DFT results

Crystal	Symmetry	Functional	Remark	Result
Heusler HfPd2In	-	HISS	-	density of states within about 0.2 eV of the Fermi level 0.426 states/eV per atom; mean Fermi velocity 6.017 10⁵ m/s
KLa2NbO6	C2/m	hybrid DFT (HSE06)	without LO-TO splitting	top optical phonon 812 cm-1